Computed values

We ran Boltzmann equation in r2SCAN on SnKCs3O4 (P-1) and found that its mean relative spectral width of the phonon modes at 300 K from Boltzmann transport theory at the r²SCAN level is 11.00 %.

When Ga12CdK4Sb6P4 (I-43m) (temperature: 300) is calculated with Boltzmann equation in r2SCAN, the mean relative spectral width of the phonon modes at 300 K from Boltzmann transport theory at the r²SCAN level is 1.17 %.

We ran Boltzmann equation in r2SCAN+rVV10 on Zn2AuInSn2Te8 (C2/m) and found that its mean relative spectral width of the phonon modes at 300 K from Boltzmann transport theory at the r²SCAN level is 11.77 %.

We ran Boltzmann equation in r2SCAN on V3Cd2Cu2AgO12 (I4_1/a) (temperature: 300) and found that its mean relative spectral width of the phonon modes at 300 K from Boltzmann transport theory at the r²SCAN level is 6.73 % and its Wigner coherence term as a fraction of the total lattice thermal conductivity at 300 K (r2SCAN, Boltzmann transport) is 73.73 %.

When CaKI3 (R3c) (temperature: 300) is calculated with Boltzmann equation in r2SCAN, the mean relative spectral width of the phonon modes at 300 K from Boltzmann transport theory at the r²SCAN level is 8.80 %.

We ran Boltzmann equation in r2SCAN on CrBeLuO4 (Pnma) (temperature: 300) and found that its mean relative spectral width of the phonon modes at 300 K from Boltzmann transport theory at the r²SCAN level is 0.87 % and its Wigner coherence term as a fraction of the total lattice thermal conductivity at 300 K (r2SCAN, Boltzmann transport) is 1.99 %.

When Sn2Ru4TaY (I4_1/amd) (temperature: 300) is calculated with Boltzmann equation in r2SCAN, the mean relative spectral width of the phonon modes at 300 K from Boltzmann transport theory at the r²SCAN level is 0.35 %.

We ran Boltzmann equation in r2SCAN on CrBO3 (R-3c) (temperature: 300) and found that its mean relative spectral width of the phonon modes at 300 K from Boltzmann transport theory at the r²SCAN level is 0.60 % and its Wigner coherence term as a fraction of the total lattice thermal conductivity at 300 K (r2SCAN, Boltzmann transport) is 1.00 %.

When MoAg2O4 (Fd-3m) (temperature: 300) is calculated with Boltzmann equation in r2SCAN, the mean relative spectral width of the phonon modes at 300 K from Boltzmann transport theory at the r²SCAN level is 15.86 %.

We ran Boltzmann equation in r2SCAN+rVV10 on AgTe4 (C2) (temperature: 300) and found that its mean relative spectral width of the phonon modes at 300 K from Boltzmann transport theory at the r²SCAN level is 10.98 %.

We ran Boltzmann equation in r2SCAN on β-AlCuO2 and found that its mean relative spectral width of the phonon modes at 300 K from Boltzmann transport theory at the r²SCAN level is 11.20 %.

When VO (Pbcm) (temperature: 300, grain: 20) is calculated with Boltzmann equation in r2SCAN, the mean relative spectral width of the phonon modes at 300 K from Boltzmann transport theory at the r²SCAN level is 0.77 % and the Wigner coherence term as a fraction of the total lattice thermal conductivity at 300 K (r2SCAN, Boltzmann transport) is 0.52 %.

We ran Boltzmann equation in r2SCAN on IrCrTeO6 (P4_2nm) (temperature: 300) and found that its mean relative spectral width of the phonon modes at 300 K from Boltzmann transport theory at the r²SCAN level is 0.87 % and its Wigner coherence term as a fraction of the total lattice thermal conductivity at 300 K (r2SCAN, Boltzmann transport) is 1.68 %.

When MnMgB24C4 (Imm2) (temperature: 300) is calculated with Boltzmann equation in r2SCAN, the mean relative spectral width of the phonon modes at 300 K from Boltzmann transport theory at the r²SCAN level is 0.37 % and the Wigner coherence term as a fraction of the total lattice thermal conductivity at 300 K (r2SCAN, Boltzmann transport) is 2.28 %.

We ran Boltzmann equation in r2SCAN+rVV10 on CdAgRbTe2 (Cccm) and found that its mean relative spectral width of the phonon modes at 300 K from Boltzmann transport theory at the r²SCAN level is 21.80 %.

When Cs6Rb2AuTl6In5 (R-3c) (temperature: 300) is calculated with Boltzmann equation in r2SCAN+rVV10, the mean relative spectral width of the phonon modes at 300 K from Boltzmann transport theory at the r²SCAN level is 9.92 %.

We ran Boltzmann equation in r2SCAN on KSiH3 (P21/m) and found that its mean relative spectral width of the phonon modes at 300 K from Boltzmann transport theory at the r²SCAN level is 14.25 %.

We ran Boltzmann equation in r2SCAN on VO5S (P2_1/c) (temperature: 300) and found that its mean relative spectral width of the phonon modes at 300 K from Boltzmann transport theory at the r²SCAN level is 1.27 % and its Wigner coherence term as a fraction of the total lattice thermal conductivity at 300 K (r2SCAN, Boltzmann transport) is 5.90 %.

We ran Boltzmann equation in r2SCAN+rVV10 on KVO3 (C2/c) (temperature: 300) and found that its mean relative spectral width of the phonon modes at 300 K from Boltzmann transport theory at the r²SCAN level is 22.35 %.

When AlOs4TaTiSi (P4/mmm) (temperature: 300) is calculated with Boltzmann equation in r2SCAN, the mean relative spectral width of the phonon modes at 300 K from Boltzmann transport theory at the r²SCAN level is 0.43 % and the Wigner coherence term as a fraction of the total lattice thermal conductivity at 300 K (r2SCAN, Boltzmann transport) is 0.64 %.

When MnGe2O6 (P4_2/mnm) (temperature: 300) is calculated with Boltzmann equation in r2SCAN, the mean relative spectral width of the phonon modes at 300 K from Boltzmann transport theory at the r²SCAN level is 0.82 % and the Wigner coherence term as a fraction of the total lattice thermal conductivity at 300 K (r2SCAN, Boltzmann transport) is 1.57 %.

When VK3O4 (Pnma) (temperature: 300) is calculated with Boltzmann equation in r2SCAN+rVV10, the mean relative spectral width of the phonon modes at 300 K from Boltzmann transport theory at the r²SCAN level is 11.37 %.

We ran Boltzmann equation in r2SCAN on RhCrMgS4 (Imma) (temperature: 300) and found that its mean relative spectral width of the phonon modes at 300 K from Boltzmann transport theory at the r²SCAN level is 0.44 % and its Wigner coherence term as a fraction of the total lattice thermal conductivity at 300 K (r2SCAN, Boltzmann transport) is 0.72 %.

We ran Boltzmann equation in r2SCAN+rVV10 on PbInSeI (P21/m) and found that its mean relative spectral width of the phonon modes at 300 K from Boltzmann transport theory at the r²SCAN level is 8.50 %.

When In16O17 (Cm) (temperature: 300) is calculated with Boltzmann equation in r2SCAN, the mean relative spectral width of the phonon modes at 300 K from Boltzmann transport theory at the r²SCAN level is 7.93 % and the Wigner coherence term as a fraction of the total lattice thermal conductivity at 300 K (r2SCAN, Boltzmann transport) is 30.64 %.

We ran Boltzmann equation in r2SCAN on CoFeSe2 (P-4m2) (temperature: 300) and found that its mean relative spectral width of the phonon modes at 300 K from Boltzmann transport theory at the r²SCAN level is 0.94 % and its Wigner coherence term as a fraction of the total lattice thermal conductivity at 300 K (r2SCAN, Boltzmann transport) is 0.34 %.

We ran Boltzmann equation in r2SCAN on BeV4Se7S (R3m) (temperature: 300) and found that its mean relative spectral width of the phonon modes at 300 K from Boltzmann transport theory at the r²SCAN level is 0.96 % and its Wigner coherence term as a fraction of the total lattice thermal conductivity at 300 K (r2SCAN, Boltzmann transport) is 1.09 %.